Simulation summary

## Rb$_2$PtI$_2$Br$_4$ in #139
r²SCAN+rVV10 results
enthalpy of formation: -1.09 eV per atom

## Sr$_2$InSnSe$_5$ in #36
r²SCAN+rVV10 results
enthalpy of formation: -1.35 eV per atom

## Ce$_2$In in #194
r²SCAN results
enthalpy of formation: -0.42 eV per atom

## Zr$_2$RhPt$_3$Si$_4$ in #115
r²SCAN results
enthalpy of formation: -1.02 eV per atom

## Y$_7$MnBr$_{12}$ in #148
r²SCAN+rVV10 results
enthalpy of formation: -1.73 eV per atom

## Mn4FeGe3 in P-31m
r²SCAN results
enthalpy of formation: -0.18 eV per atom

## Er$_4$I$_5$ in #12
r²SCAN+rVV10 results
enthalpy of formation: -1.13 eV per atom

## MoPd5 in P-62m
r²SCAN results
enthalpy of formation: -0.04 eV per atom